DFT results

Nb4AlC2 in Cmcm, germanium at the aluminum position, 1 in every 4 substituted | HISS | density of states within about 0.4 eV of the Fermi level 0.304 states/eV per atom
Nb8MoRh7 in Cmmm, far pair | DFT-HSE06 | density of states within about 0.4 eV of the Fermi level 0.624 states/eV per atom
C15 NbCr2 in Fd-3m, zirconium at the chromium position, 1 in every 16 substituted | DFT-PBEsol | density of states within about 0.4 eV of the Fermi level 1.027 states/eV per atom
HfTi2N3 in P4/nmm | HSE03 | density of states within about 0.4 eV of the Fermi level 0.331 states/eV per atom
paramontroseite vanadium dioxide, hydrogen at the oxygen position (site 1 of 2), 1 in every 16 substituted | MS-B86bl | density of states within about 0.4 eV of the Fermi level 0.379 states/eV per atom | spin polarisation near the Fermi level 99.93 % | net spin moment of the cell 9 μB | largest spin moment on one atom 1.258 μB
Ti2MoC2Si in P-6m2, neutral titanium-on-silicon antisite (next to 6 Mo), 48-atom supercell | DFT-PBEsol | density of states within about 0.4 eV of the Fermi level 0.393 states/eV per atom
Ni8CuAu in C2/m | DFT-PBEsol (remark: doubtful: it relaxed to a cell whose proportions differ from the given one's by over 8%) | density of states within about 0.4 eV of the Fermi level 1.435 states/eV per atom | spin polarisation near the Fermi level -58.86 % | shear modulus (Hill average) 84.30 GPa | Young's modulus (Hill average) 223.6 GPa | highest zone-centre vibration of the computed cell 292.4 cm⁻¹ | largest spin moment on one atom 0.649 μB
MgLaZn2In in I-4m2, lead at the indium position, 1 in every 5 substituted | r2SCAN+SOC | density of states within about 0.4 eV of the Fermi level 0.458 states/eV per atom
MoCoRhCu in I-4m2 | DFT-r2SCAN | density of states within about 0.4 eV of the Fermi level 0.661 states/eV per atom | shear modulus (Hill average) 99.86 GPa | Young's modulus (Hill average) 265.5 GPa | energy of mixing from MoRh2Cu and MoCo2Cu in the I4/mmm structure 20.45 meV/atom | Poisson's ratio (Hill average) 0.329 | longitudinal speed of sound in a polycrystal 6.103 km/s
LaCu10In in Pmmm | DFT-r2SCAN | density of states within about 0.4 eV of the Fermi level 0.389 states/eV per atom
Ca2MgRh2 in C2/m | optB88-vdW | density of states within about 0.4 eV of the Fermi level 0.545 states/eV per atom
Zr4NiCu in I422, tantalum at the zirconium position, 1 in every 16 substituted | DFT-PBEsol | density of states within about 0.4 eV of the Fermi level 1.131 states/eV per atom
4Hb-tantalum diselenide in P6_3/mmc, nitrogen at the selenium position (site 1 of 2), 1 in every 24 substituted | DFT (LDA) | density of states within about 0.4 eV of the Fermi level 0.572 states/eV per atom
Sr2Rh3Pt in R-3m, neutral Sr vacancy, 24-atom cell | DFT-HSE06 | density of states within about 0.4 eV of the Fermi level 0.590 states/eV per atom
Sn2Si7C in R3m, oxygen at the carbon position, 1 in every 4 substituted | DFT-r2SCAN | density of states within about 0.4 eV of the Fermi level 0.101 states/eV per atom
Mg2Pt9Sn in P4/mmm, neutral missing platinum atom (site 3 of 4), 24-atom supercell | optPBE-vdW | density of states within about 0.4 eV of the Fermi level 0.739 states/eV per atom
Ti3MoRuCo in P4mm | MS1 | density of states within about 0.4 eV of the Fermi level 0.733 states/eV per atom
Zr2PdNiCu2Ga2 in P-4m2 | DFT-HSE06 | density of states within about 0.4 eV of the Fermi level 0.286 states/eV per atom
YHfCu4 in P4/mmm | DFT-HSE06 | density of states within about 0.4 eV of the Fermi level 0.309 states/eV per atom
CaMg2Rh in Pnma | DFT-HSE06 | density of states within about 0.4 eV of the Fermi level 0.397 states/eV per atom
Ba2Cu6P3 in P-62m, calcium at the barium position, 1 in every 6 substituted | DFT-r2SCAN | density of states within about 0.4 eV of the Fermi level 0.203 states/eV per atom
ordered W0.75Mo0.25Ru3 in Pmm2, neutral boron interstitial, 32-atom supercell | HISS | density of states within about 0.4 eV of the Fermi level 0.650 states/eV per atom
Hf4SiN3 in P6_3/mmc | r2SCAN+SOC | density of states within about 0.4 eV of the Fermi level 0.354 states/eV per atom
YMn2Ge2 in I4/mmm, neutral missing yttrium atom, 25-atom supercell | SCAN | density of states within about 0.4 eV of the Fermi level 0.535 states/eV per atom | spin polarisation near the Fermi level -32.44 % | net spin moment of the cell 38.19 μB | largest spin moment on one atom 3.819 μB
Mg4CuGa in I422, cadmium at the magnesium position, 1 in every 16 substituted | DFT-HSE06 | density of states within about 0.4 eV of the Fermi level 0.324 states/eV per atom
Zr6FeGa2 in P-62m | r2SCAN+rVV10 | density of states within about 0.4 eV of the Fermi level 1.014 states/eV per atom
TaIrCoAl in P4mm, niobium at the tantalum position, 1 in every 8 substituted | TM | density of states within about 0.4 eV of the Fermi level 0.621 states/eV per atom
TaNbInC in P-6m2 | HSE12s | density of states within about 0.4 eV of the Fermi level 0.353 states/eV per atom
SnSi2Ge3 in P2_1, neutral tin-on-silicon antisite (site 2 of 2), 24-atom supercell | DFT (LDA) | density of states within about 0.4 eV of the Fermi level 0.087 states/eV per atom
La2AuGe in P21/m, neutral Au-on-Ge antisite, 32-atom cell | DFT-PBEsol | density of states within about 0.4 eV of the Fermi level 0.975 states/eV per atom
Heusler FeCo2Ge in Fm-3m, antimony at the germanium position, 1 in every 8 substituted | DFT-r2SCAN | density of states within about 0.4 eV of the Fermi level 0.312 states/eV per atom | net spin moment of the cell 49 μB | largest spin moment on one atom 3.178 μB
lead dioxide (PbO2) in Pnma, cadmium at the lead position, Cd doping level: 6.25% | DFT (LDA) | density of states within about 0.4 eV of the Fermi level 0.687 states/eV per atom